Simulation summary

[HSE06 on r2SCAN geometries] Al2O3 (R-3c, No. 167), (01-12) cleavage with H occupying interstitial sites on the fracture plane, corundum lattice, H sheet concentration 4.1 at./nm² (1 per primitive surface unit cell), cell neutral overall, parted between atomic planes initially 1.35 Å apart, both halves ending in O (remark: not checked against measurements; may depend on the slab's thickness): change in relaxed work of separation per H atom (bulk-to-surface segregation energy, negative if embrittling) = -2.17 eV, relative shift of the relaxed separation work from the pure-crystal value = -39.3 %, Griffith work of fracture after relaxation (both fracture surfaces together) = 2.21 J m-2